Calculated properties

In$_{4}$GeS$_{3}$ [I4/mmm]
functional: DFT (PBEsol)
lowest optical phonon at the zone centre (negative if imaginary): 48.95 cm⁻¹

Cd$_{3}$Zn$_{2}$Se$_{2}$Te$_{3}$ [Imm2], (010) biaxial strain, ε = -2%
functional: DFT (r2SCAN)
energy relative to the unstrained cell: 5.964 meV/atom
mean in-plane stress, positive in tension: -1.605 GPa

AuAgCl$_{6}$ [R$\bar{3}$], -1.5% (0001) biaxial strain, out-of-plane dimension fixed
functional: DFT (r2SCAN)
energy relative to the unstrained cell: 1.423 meV/atom
mean in-plane stress, positive in tension: -0.661 GPa

Mg$_{4}$TaNbN$_{6}$ [C2]
functional: mBEEF
volume: 10.3 Å³/atom

InPd$_{5}$As [P4/mmm]
functional: PBEsol+SOC
remark: doubtful: it includes the strain energy of another functional's geometry
formation energy: -0.50 eV/atom

Zr$_{3}$S$_{2}$Se$_{4}$ [R3], -1% axial strain in the [0001] direction
functional: vdW-DF-C09
calculated band gap: 0.45 eV

Rh5Zn [Cmmm]
functional: PET-OMAD-S (machine-learned potential)
volume: 13.5 Å³/atom

PbTe$_{3}$ [P4/mmm]
functional: SevenNet-0 (machine-learned potential)
bulk modulus: 41 GPa

Ba$_{4}$PI$_{4}$Br [C2/m]
functional: DFT (PBEsol)
hole mass (harmonic mean over directions): 0.916 m_e
shear modulus (Hill average): 6.77 GPa
Young's modulus (Hill average): 17.62 GPa
highest zone-centre vibration of the computed cell: 193.4 cm⁻¹
Poisson's ratio (Hill average): 0.301
longitudinal speed of sound in a polycrystal: 2.327 km/s

InAl3N3P [Pm]
functional: DFT (r2SCAN)
shortest distance from P to its first shell of neighbours: 2.256 Å
longest distance from P to its first shell of neighbours: 2.339 Å

ordered BaSe$_{0.8}$Te$_{0.2}$ [Immm]
functional: PET-OMat-S+D3(BJ) (machine-learned potential)
volume: 37.4 Å³/atom

Pd2AuCu3 [P4/mmm]
functional: optPBE-vdW
density of states within about 0.2 eV of the Fermi level: 0.262 states/eV per atom
elastic constant C11: 143.0 GPa
elastic constant C12: 143.3 GPa
elastic constant C13: 130.8 GPa
elastic constant C33: 174.2 GPa
elastic constant C44: 81.71 GPa

Cu2InGaSe4 [I-4]
functional: hybrid DFT (HSE06)
calculated smallest direct gap: 2.406 eV

CaGeSe$_{2}$ [Pm]
functional: DFT (r2SCAN)
mean electron effective mass: 0.28 m_e

B7N6P [R3m]
functional: hybrid DFT (HSE06)
density of states within about 0.4 eV of the Fermi level: 0.043 states/eV per atom

In$_{6}$PAs$_{4}$Sb [Pmm2]
functional: DFT (r2SCAN)
formation energy: -0.35 eV/atom

ordered Sn$_{0.25}$Si$_{0.75}$ [P$\bar{4}$m2], pressurized to 0.5 GPa
functional: DFT (LDA)
remark: doubtful: the gap is so narrow that the bands may be crossed or inverted
calculated smallest direct gap: 0.410 eV

Na2LiInI4 [I4/mmm]
functional: WC
elastic Debye temperature: 148.9 K

ordered InP$_{0.75}$Sb$_{0.25}$ [Pmm2]
functional: DFT (r2SCAN)
remark: doubtful: the gap is so narrow that the bands may be inverted
mean electron effective mass: 0.04 m_e

ZrNiCuAl [F$\bar{4}$3m]
functional: EAM (force field)
lowest optical phonon at the zone centre (negative if imaginary): 161.5 cm⁻¹

V2Ag3 [I4/mmm]
functional: MACE-MPA-0 (machine-learned potential)
elastic constant C44: 49.89 GPa
Poisson's ratio (Hill average): 0.380
longitudinal speed of sound in a polycrystal: 4.061 km/s
transverse speed of sound in a polycrystal: 1.784 km/s
elastic Debye temperature: 236.9 K

BeAg2SnSe4 [I-4]
functional: hybrid DFT (HSE06)
lattice constant a: 5.998 Å
lattice constant c: 10.94 Å
density: 5.562 g/cm³
mean distance to the nearest neighbour: 2.389 Å
mean distance from Se to its nearest neighbour: 2.243 Å

BaPd [R$\bar{3}$m]
functional: DFT (r2SCAN)
Drude plasma energy (in the basal plane): 1.900 eV
resistivity times mean free path, ρλ (mean over directions): 60.20 10⁻¹⁶ Ω m²
resistivity times mean free path, ρλ (in the basal plane): 60.44 10⁻¹⁶ Ω m²
resistivity times mean free path, ρλ (along c): 59.72 10⁻¹⁶ Ω m²

SrGaAlTeSe$_{3}$ [Aem2]
functional: DFT (r2SCAN)
remark: without LO-TO splitting
highest zone-center phonon frequency: 389 cm-1